DFT results

In2Ga2As3N (Pm) by AM05 (remark: doubtful: it includes the strain energy of another functional's geometry) → energy of mixing from InGaN2 and InGaAs2 in the Pmc21 structure 109.7 meV/atom